Calculated properties

Q: What does r2SCAN+rVV10 give for mixed H/F-terminated Si(100)-(2×1), made from the one-H-per-dimer-atom surface by replacing 1.7 H per nm² with F (simulation cell with a 1.18 nm² cross-section parallel to the surface) (remark: from a provisional projection)?
A: The F-Si ICOHP (avg.), added F attached to 1 Si is -7.96 eV and the ICOBI_avg (F–Si) for added F with 1 F–Si bonds is 0.65.

Task: estimate the r2SCAN+rVV10 result for rearranged F-containing amorphous SiO2 after replacement of 2.8 O/nm² with 2 F each (simulation cell with a 1.45 nm² cross-section parallel to the surface) (remark: from a provisional projection; one patch of a glass that a learned potential made).
Answer: F-Si ICOHP (avg.), added F attached to 1 Si -9.12 eV and ICOBI_avg (F–Si) for added F with 1 F–Si bonds 0.68

Task: estimate the r2SCAN+rVV10 result for OH/NH-terminated β-Si3N4(0001) (6.0/6.0 per nm²) after swapping 4.0 OH per nm² for F (simulation cell with a 1.50 nm² cross-section parallel to the surface) (remark: from a provisional projection; the starting surface has a lower form).
Answer: F-Si ICOHP (avg.), added F attached to 1 Si -8.78 eV and ICOBI_avg (F–Si) for added F with 1 F–Si bonds 0.65

Task: estimate the r2SCAN+rVV10 result for initially bare CoSi2(111), ending in a Si-Co-Si trilayer, after adsorbing 24.6 F per nm² (simulation cell with a 1.10 nm² cross-section parallel to the surface) (remark: a rebuilt layer, which a real surface needn't reach; from a provisional projection).
Answer: F-Si ICOHP (avg.), added F attached to 1 Si -8.55 eV and ICOBI_avg (F–Si) for added F with 1 F–Si bonds 0.65

Q: What does r2SCAN+rVV10 give for OH-passivated 4H-SiC(0001) (one ligand per surface Si) with 6.1 Si–OH sites per nm² converted to Si–F (simulation cell with a 0.98 nm² cross-section parallel to the surface) (remark: from a provisional projection; on the hexagonally stacked one of this polytype's two terraces; the starting surface has a lower form)?
A: The F-Si ICOHP (avg.), added F attached to 1 Si is -8.80 eV and the ICOBI_avg (F–Si) for added F with 1 F–Si bonds is 0.67.

Q: What does r2SCAN+rVV10 give for Si0.5Ge0.5(100)-(2×1) with one H on each dimer atom, after exchanging 4.9 H per nm² for F (simulation cell with a 1.23 nm² cross-section parallel to the surface) (remark: a rebuilt layer, which a real surface needn't reach; from a provisional projection; one random arrangement of the alloy)?
A: The F-Si ICOHP (avg.), added F attached to 1 Si is -8.46 eV and the ICOBI_avg (F–Si) for added F with 1 F–Si bonds is 0.68.

Q: What does r2SCAN+rVV10 give for initially clean NiSi(010) (Pnma setting, b the shortest axis) after adsorption of 10.6 F/nm² (simulation cell with a 1.13 nm² cross-section parallel to the surface) (remark: a rebuilt layer, which a real surface needn't reach; from a provisional projection; the starting surface has a lower form)?
A: The F-Si ICOHP (avg.), added F attached to 1 Si is -8.32 eV and the ICOBI_avg (F–Si) for added F with 1 F–Si bonds is 0.65.